First-principles data

| crystal | case | method | remark | result |
|---|---|---|---|---|
| (101) surface of α-cristobalite SiO2 with a single-silanol density of 4.9 nm⁻² | C atom (in C2H5Cl3Ta; bonded to 3 H and C) of the adsorbed product of the step O-TaCl4* + BEt3 → O-TaEtCl3* + BEt2Cl (earlier: TaCl5 binds at O-H and loses Cl as HCl), coverage 0.61 × 10¹⁴ cm⁻² | r2SCAN on r2SCAN+rVV10 geometries | the product may have lower forms | ground-state partial charge on C from Bader analysis 0.00 e; atoms-in-molecules (AIM) charge on C with the core vacancy present and its charge counted -1.08 e; screening electrons gained by the adsorbate with the core hole (Bader count, which overstates charge transfer) 0.09 |
| Ir(111)-(2×2)-O (θ = 1/4, fcc sites) | C atom (in C6H14NSi; bonded to H, N and 2 C; one of 2 alike) of reacted SiH3(NiPr2) (split into C6H14NSi (on Ir and O), 2 × H (on Ir) and OH (with O from the slab, with no bond to the surface)), coverage 0.98 × 10¹⁴ cm⁻² | r2SCAN on r2SCAN+rVV10 geometries | other products may be lower | ground-state partial charge on C from Bader analysis 0.39 e; atoms-in-molecules (AIM) charge on C with the core vacancy present and its charge counted -0.72 e; screening electrons gained by the adsorbate with the core hole (Bader count, which overstates charge transfer) 0.38 |
| a-Al2O3 with OH coverage of 7.2 nm⁻² | C atom (bonded to 3 H and Al; one of 3 alike) of intact adsorbed AlMe3, coverage 0.90 × 10¹⁴ cm⁻² | r2SCAN on r2SCAN+rVV10 geometries | one small patch, and a learned potential made the glass; the surface is metastable, as it has a lower form; at best metastable, as a reacted form is lower; a bond of the surface opens | ground-state partial charge on C from Bader analysis -0.66 e; atoms-in-molecules (AIM) charge on C with the core vacancy present and its charge counted -1.34 e; screening electrons gained by the adsorbate with the core hole (Bader count, which overstates charge transfer) 0.09; range of initial-state C 1s core-level shifts among like atoms (max − min) 0.46 eV |
| Ru(0001)-(2×2) with 0.25 ML of O in hcp sites | C atom (bonded to 3 H and Si; C-Si 1.86 Å; one of 2 alike) of intact adsorbed SiMe3(NMe2), coverage 0.99 × 10¹⁴ cm⁻² | r2SCAN on r2SCAN+rVV10 geometries | - | ground-state partial charge on C from Bader analysis -0.72 e; range of initial-state C 1s core-level shifts among like atoms (max − min) 0.12 eV |
| pristine molybdenum (110) substrate | C atom (in C11H13Hf; bonded to 3 H and Hf, and to Mo of the surface) of reacted HfCp2Me2 (split into C11H13Hf (on Mo) and CH3 (on Mo)), coverage 0.89 × 10¹⁴ cm⁻² | r2SCAN on r2SCAN+rVV10 geometries | other products may be lower | ground-state partial charge on C from Bader analysis -0.60 e; atoms-in-molecules (AIM) charge on C with the core vacancy present and its charge counted -1.26 e; screening electrons gained by the adsorbate with the core hole (Bader count, which overstates charge transfer) 0.66 |